Computed values

At the RPBE ΔSCF on r²SCAN+rVV10 geometries level, a surface Mo atom (bonded to 10 Mo, and to Cl and Si of the adsorbate; 0.1 Å above the adsorbate-free surface's top heavy atom) beside the adsorbed product of the step SiCl4 → SiCl3* + Cl* on bare (110)-oriented molybdenum surface (coverage 0.89 per nm²) (remark: its lab check passed, but had no case like this; the product may have lower forms) shows an EB(Mo 3d5/2) (EF = 0, calibrated to one experimental line) of 227.83 eV and a Mo 3d5/2 binding energy shift relative to the substrate peak of -0.07 eV.